Calculated properties

HISS predicts that Hg$_{Ti}$ in rutile (titanium(IV) oxide) (μ$_{tot}$(q = +1) = 1 μB, μ$_{tot}$(q = 0) = 0 μB) (remark: one charge is never the lowest (negative U); depends on the cell's size; the host also self-traps holes; such values missed their lab check) has an E$_{em}$ for hole capture at q = 0 (vertical, if radiative) of 0.30 eV and a vertical optical ionization energy, hole to the valence band, initial charge state +1 of 2.37 eV. r²SCAN on HSE06 geometries predicts that the Zr$_{Al}$-Hf$_{Al}$ associate in α-aluminum(III) oxide (charge +1, spin 1/2, about C3 symmetry, nucleus: Al with 6 O at 1.81 to 1.99 Å, 2.93 Å from the atom with the most spin, mean of 3 alike) (remark: the isotropic part lacks core polarization) has an a$_{iso}$(²⁷Al) of 3.50 MHz and a ²⁷Al anisotropic hyperfine constant b (A∥ = a + 2b) of 0.41 MHz. HISS predicts that B on Al's site next to a vacancy of N in wurtzite AlN (space group P63mc) (net spin 1 μB at charge +2 and 0 μB at charge +1) has a configuration-coordinate difference ΔQ between the q = +2 and q = +1 equilibrium geometries of 2.47 amu^½ Å and a max. atomic displacement, +2/+1 of 0.36 Å. a mean-field microkinetic model on RPBE//rev-vdW-DF2 (worse than guessing on published processes) predicts that thermal ALD of NiSi on Ni/Si-terminated NiSi(010) (axes b < a < c) from Ni(iPr-amd)2, then SiH4, then H2 (doses: 10 Pa for 2 s then 100 Pa for 10 s then 100 Pa for 10 s, with 5 s purges, iPr-amd: N,N'-diisopropylacetamidinate) (remark: this model missed its lab check; may include a sideways shift of the top layer, which this method favours; growth from the precursor alone may be false; the precursor already loosens a ligand as it lands; the model has no sink for the precursor's carbon, so any that stays limits growth; no growth of NiSi; that may be false, as this functional puts deposition too far uphill) has a net Ni loading per cycle at T = 400 °C of 0.00 atoms/nm² and a net Si loading per cycle at T = 400 °C of 0.00 atoms/nm². r²SCAN+rVV10 gives the band of the Si-O stretch of OH bonded to Si (mixed with the bend of OH bonded to Si; motion of the slab's own bonds; 8 modes per cell) at the reacting site before the step O-H* + SiMe3Cl → O-SiMe2Cl* + CH4 on hydroxylated (101) face of α-cristobalite SiO$_{2}$ with 4.9 OH nm⁻² present as single silanols (slab model with a cell area of 1.6 nm²) (remark: such values missed their lab check in r2SCAN+rVV10) a minimum harmonic wavenumber among the band's modes of 890 1/cm, a harmonic vibrational frequency of the band's highest mode of 957 1/cm, a harmonic IR band position for out-of-plane polarization of 926 1/cm and an infrared absorption wavenumber (harmonic approx., in-plane field) of 914 1/cm. rev-vdW-DF2 predicts that the elementary step CH$_{3}$CH(CH$_{3}$)OH* → CH$_{3}$CH(CH$_{2}$)OH* + H* over Mo(110) in the presence of 1.7 adsorbed PhEt molecules per nm² (1.75 nm² cell, PhEt: ethylbenzene) (remark: this method missed its lab check on clean surfaces' barriers; the search may have missed a lower arrangement of the layer; the clean surface's cell may differ in width) has an E$_{TS}$(covered) − E$_{TS}$(clean), both relative to the gas phase of 0.28 eV. ωB97M-V//ωB97X-D3(BJ) gives the gas-phase insertion MoHCp(CO)3 + SiH2 → Mo(SiH3)Cp(CO)3 (remark: this method missed its lab check on activation energies; a lower saddle may exist; one step's saddle wasn't found in DFT) an enthalpy change at 298 K from the separated reactants to the singlet activated complex of step 2 of 2 of -57.1 kJ/mol. RPBE predicts that scandium(III) nitride (space group Fm-3m) (pure shear stress on the (110) plane in the [1-10] direction) (remark: past the first instability in r2SCAN) has a true stress in shear at 28% strain of 18.4 GPa and a true stress in shear at 31.5% strain of 18.0 GPa. rev-vdW-DF2//r²SCAN+rVV10 gives the ligand transfer F* + BF2Cl → Cl* + BF3, which hands Cl to a top Li atom (originally bonded to 5 F) on LiF(100) (in-plane supercell area: 1.18 nm2) (remark: not checked against measurements) a reactant adsorption energy before reaction (negative means binding) of -0.75 eV, a reaction energy to the adsorbed products, referenced to the separated reactants, excluding desorption of 0.51 eV and an overall reaction energy for the lowest-energy surface structure found, separated reactants to separated products of -0.23 eV. rev-vdW-DF2 predicts that *AlF$_{3}$ → *AlF$_{2}$ + *F on Ni$_{2}$Al$_{3}$(10-11) (Al-terminated) (remark: this method puts whole depositions too far uphill) has a surface reaction energy ΔE, each adsorbate in its own cell of 0.38 eV. HISS gives interstitial O in the Si$_{2}$N$_{2}$O/Si(001) interface region (1.8 Å into Si from interface 2, 2 Si bonds at q = 0, 2 Si bonds at q = -2) (remark: one site in one model; shallow levels aren't counted) a charge state stable for all Fermi levels in the Si band gap of 0.00 e. HISS + one-dimensional multiphonon theory with HSE06 coupling gives N$_{i}$ in 3C-carborundum (space group F-43m) (μ$_{tot}$(q = +1) = 0 μB, μ$_{tot}$(q = 0) = 1 μB) (remark: the spin is unsure; other routes probably dominate; such values missed their lab check badly, and real capture can be far faster) a σ$_{n}$ (direct multiphonon, 300 K, q = +1) of 1.2e-22 cm². r²SCAN+rVV10 gives the reaction Sn-O + H2 → Sn-H + H-O of one molecule with one Sn-O bond in SnO$_{2}$ with an amorphous structure (for one 2.03 Å Sn–O linkage taken as typical, its target Sn having 6 bonds to O and its leaving O bridging 3 Sn at 107° and 127° to the linkage, with the molecule at the site before reaction) (remark: a learned potential made the glass) an atoms-in-molecules (AIM) charge on the Sn undergoing attack of 2.52 e, an atoms-in-molecules (AIM) net charge of the leaving oxygen of -1.28 e, a Bader charge of the molecule's attacking hydrogen of 0.12 e and an atoms-in-molecules (AIM) net charge of the transferred hydrogen of -0.11 e. DFT-HSE06 gives the V$_{O}$-La$_{Zr}$ associate in ordered Hf$_{0.5}$Zr$_{0.5}$O$_{2}$ (space group Pc) (polar orthorhombic phase, Hf and Zr in alternate (001) planes, charge 0, spin 1/2, on the O site with 1 Hf and 2 Zr at a mean 2.11 Å, about C1 symmetry, nucleus: Hf with 7 O at 2.03 to 2.26 Å, 3.51 Å from the atom with the most spin) a net spin within the atom's Voronoi cell of 0.006 electrons, a spin-up minus spin-down s occupation in the atom's PAW sphere of 0.001 electrons and a d-orbital spin population in the atom's PAW sphere of 0.004 electrons. r²SCAN+rVV10//rev-vdW-DF2 gives Al(CH$_{3}$)$_{2}$Cl on Al/Ir-terminated IrAl(110) with 7.8 preadsorbed CH$_{3}$ per nm² (periodic surface cell of 1.02 square nanometres) (remark: the same calculation in rev-vdW-DF2 missed its lab check on clean surfaces; it binds differently on the clean surface) a change in adsorption energy relative to the clean surface (positive = weaker binding) of 1.44 eV. HSE06 on r²SCAN geometries gives an O atom (bonded to 1 In and 3 Zn; to 1 In and 2 Zn without the defect; 2.77 Å from the defect) at an O vacancy holding one H (charge -1; as H on metal; the missing O was bonded to 1 In and 3 Zn; nearest metals Zn at 1.9 Å, Zn at 2.1 Å, Zn at 2.1 Å, In at 2.2 Å and Zn at 3.1 Å) in amorphous In-Zn-O with In:Zn = 1:3 (remark: such values missed their lab check; a learned potential made the glass; it may ionize in a larger cell; metals trap two of the electrons, and in HSE06 such forms are almost never as stable as charge +1) a ¹⁷O quadrupolar coupling constant C_Q of 2.78 MHz. r²SCAN+rVV10 predicts that Cu_3 on Si(111):CH$_{3}$, one CH$_{3}$ per outermost Si atom (lowest-energy geometry found, no chemical reaction with the support) (remark: this method missed its lab check; an atom lies within the surface; may include a change of the surface itself; the lowest form lies wholly beneath the top layer; a much lower form may have been missed; rests on an intact structure that is metastable against reacting with the surface; the flat form may be barely stable, or a saddle; the flat form isn't level) has a cluster binding energy per atom vs. separated adatoms on the surface (positive = bound) of 0.10 eV and an energy to remove one atom from the cluster as an isolated adatom of 0.24 eV. B3LYP-D4/C-PCM gives aqueous-phase Si–N bond scission by HF + H$_{3}$O⁺ in the SiCN model cluster Si(OH)$_{3}$-NHSi(CH$_{3}$)$_{3}$ (extra explicit H2O: 3, etchant: 1 mol/L, preassociated, mechanism: associative) (remark: this method missed its lab check; ωB97M-V's Si-N barriers are far below those from measured etch rates) a free energy rise between the two structures that determine the ωB97M-V barrier (25 °C) of 27.5 kJ/mol. DFT-HSE06 predicts that an O vacancy near the a-Al$_{2}$O$_{3}$/ZnO(11-20) interface (3-coordinated site (all Al) in amorphous Al$_{2}$O$_{3}$, 4.2 Å away from interface 2) (remark: one site in one model; one charge is only metastable; not converged with the cell's size; a lower structure may be missing; this method missed its lab check; includes rebonding) has an E$_{T}$,vert(+1→+2) − E$_{V}$(ZnO) of 0.69 eV, a relaxation energy after the vertical transition from charge +1 to +2 of 4.57 eV and a configuration-coordinate difference ΔQ between the +2 and +1 charge states of 18.2 amu^½ Å. DFT-r2SCAN predicts that a Ga atom (with a share of the trapped electrons; neighbours O at 1.94, 1.97 and 2.06 Å; nearest metal Zn at 2.44 Å; 3.0 Å from the defect) at interstitial H (charge -1; as a hydroxyl; nearest metals Ga at 2.4 Å, Zn at 2.7 Å, Ga at 2.7 Å, Ga at 3.0 Å and Zn at 3.1 Å) in amorphous Ga-Zn-O with Ga:Zn = 2:1 (remark: a learned potential made the glass; metals trap two of the electrons) has a defect-induced increase in the s-electron population of the atom's sphere of 0.19. DFT-HSE06 gives interstitial H (charge 0; as H on metal; nearest metals Zn at 1.7 Å, In at 2.7 Å, In at 2.9 Å, Zn at 2.9 Å and In at 3.5 Å) in amorphous In-Ga-Zn oxide (In:Ga:Zn = 5:1:3) (remark: not checked against measurements; a learned potential made the glass; the structure isn't a minimum in HSE06) a ½[ε(q+1/q) − ε(q/q−1)], positive if this form is never stable, counting only the hydride at -1 of 1.92 eV. RPBE predicts that diffusion of interstitial S in cobalt metal (space group P6$_{3}$/mmc) (FM order, highest TS for 3D diffusion, CN(S–Co) = 9) (remark: rough, from a coarse k-mesh) has an Ω$_{rel}$ of 18.5 Å^3. r²SCAN on HSE06 geometries gives Be on Ga's site next to In on Ga's site in β-Ga2O3 (space group C2/m) (charge 0, spin 1/2, on the Ga site with 4 O at a mean 1.84 Å and the Ga site with 6 O at a mean 2.00 Å, about C1 symmetry, nucleus: In with 6 O at 2.06 to 2.22 Å, part of the defect, 2.22 Å from the atom with the most spin) (remark: the isotropic part lacks core polarization) an isotropic part of the ¹¹⁵In hyperfine interaction of -80.4 MHz and a b(¹¹⁵In) (A∥ = a + 2b) of -2.93 MHz. DFT-r2SCAN predicts that a Zn atom (with a share of the trapped electrons; neighbours O at 1.93, 2.04 and 2.14 Å; nearest metal In at 2.77 Å; 3.76 Å from the defect) at interstitial H (charge -1; as a hydroxyl; nearest metals Zn at 2.5 Å, Zn at 2.7 Å, In at 2.8 Å, In at 2.8 Å and In at 3.0 Å) in amorphous In-Zn oxide (In:Zn = 1:1) (remark: a learned potential made the glass; it may ionize in a larger cell; metals trap two of the electrons, and in HSE06 such forms are almost never as stable as charge +1) has a defect-induced increase in the s-electron population of the atom's sphere of 0.04.